DFT results

Pb_As in Sc5Co2As [Fmmm, #69] (substitution level 1/4) was studied in r2SCAN, where its substitutional energy equals 1.78 eV.
Within r2SCAN, a neutral W vacancy in WRh6Sn [P4/mmm] (32-atom cell) is found to have a mean outward displacement of first-shell atoms from the defect site of 0.011 Å and a largest atomic shift in the host crystal of 0.040 Å.
Within rVV10, PdNb2Se3S3 [Cm] is found to have a volume of 21.5 Å^3/atom.
Within SevenNet-0 (machine-learned potential), Cu4MnHgGe2Te8 [Amm2, #38] is found to have a volume of 28.9 Å^3/atom.
VW3Cr4 [P4/mmm, #123] was studied in r2SCAN, where its enthalpy of formation equals 0.11 eV/atom.
Neutral O_i in Ac2MnO2Se2 [P-1, #2] (cell size N_atoms = 28) was studied in HSE06, where its calculated max. energy gap near E_F equals 2.717 eV, its calculated energy gap between occupied and unoccupied states equals 2.717 eV, its net μ_spin per cell equals 0.000 μB and its largest local magnetic moment (spin contribution) equals 4.231 μB.
Within vdW-DF3-opt1, the (100) surface of MgZr [P4/nmm] (9.2 Å film) (remark: doubtful: it includes the strain energy of another functional's geometry) is found to have a surface energy σ of 1.46 J/m^2.
Within HSE06, the LuSeO3F (010) surface [P2_1/m, #11] (slab thickness = 3.4 Å) is found to have a surface energy σ of 0.56 J/m^2.
In4B4P2Sb3As3 [Fmm2, #42] was studied in MS-PBEl (remark: doubtful: it includes the strain energy of another functional's geometry), where its enthalpy of formation equals 0.19 eV/atom.
Within PBEsol, Mn_Ti (site 1 of 3) in HfTi3C2N2 [P4mm, #99] (substitution level 1/12) is found to have an electronic density of states near the Fermi level (within about 0.4 eV) of 0.330 states/eV per atom, a spin polarization P close to the Fermi level of 11.43 %, a net μ_spin per cell of 3.269 μB and a largest local magnetic moment (spin contribution) of 2.939 μB.
Rh_Co in Y2RuCo [P4/mmm, #123] (substitution level 1/8) was studied in r2SCAN (remark: doubtful: the cells may be in different spin or electronic states, so their differences needn't come from the stated change), where its substitutional energy equals -3.35 eV.
the CrRu3 (11-20) surface [P-6m2, #187] (slab thickness = 4.0 Å) was studied in PBEsol (remark: doubtful), where its electronic density of states near the Fermi level (within about 0.2 eV) equals 1.280 states/eV per atom.
FeRh2Pt [I-4m2, #119] was studied in r2SCAN, where its volume equals 13.9 Å^3/atom.
the RbK2OsO4 (100) surface [I-4m2, #119] (slab thickness = 6.3 Å) was studied in LDA+SOC, where its net magnetization equals 0.12 μB/atom.
the In2Ga2As3Sb (010) surface [Cm, #8] (slab thickness = 8.4 Å) was studied in r2SCAN, where its E_vac − E_CBM equals 3.86 eV.
Mg2Zn6S2Te5I [Cm, #8] (dopant pair: middle) was studied in HSE06, where its calculated energy gap between occupied and unoccupied states equals 1.778 eV.
Within r2SCAN, neutral Pt_Sn (next to 6 Pd and 3 Pt) in PdPtSn [P31m, #157] (cell size N_atoms = 27) is found to have an electronic density of states near the Fermi level (within about 0.4 eV) of 0.395 states/eV per atom.
Within optB88-vdW, the (110) surface of Sc4WRu5 [P4/mmm] (8.9 Å film) is found to have a work function φ of 4.39 eV.
Within SOGGA, Pd_Li in CsLi2BiBr6 [R-3, #148] (substitution level 1/6) is found to have a net μ_spin per cell of 1 μB and a largest local magnetic moment (spin contribution) of 0.612 μB.
Within PET-OMat-S (machine-learned potential), EuZnCuGa2 [I2_12_12_1, #24] is found to have a polycrystalline transverse sound velocity of 1.961 km s⁻¹ and a θ_D^el of 243.8 K.
Within PBEsol, a (0001)-oriented film of Au3Cu (t_film ≈ 12 Å, surface ∥ parent {0001}_hex, Pd replacing the outermost Au) is found to have a mean distance to the closest neighbouring atom of 2.700 Å, a thickness d from the bottommost to the topmost atom of 9.084 Å and a d_NN between a substituted site and the rest of the film of 2.685 Å.
La2Cu2Al3Ga3 [C2, #5] was studied in MACE-MPA-0 (machine-learned potential), where its compression modulus equals 74 GPa.
Within r2SCAN, the (110) surface of Ta5Mo3 [P4/mmm] (4.5 Å film) is found to have a surface energy σ of 2.81 J/m^2.
Within HSE06, Hf_V in Nb6VAl [Pm-3, #200] (substitution level 1/4) is found to have an electronic density of states near the Fermi level (within about 0.4 eV) of 0.778 states/eV per atom.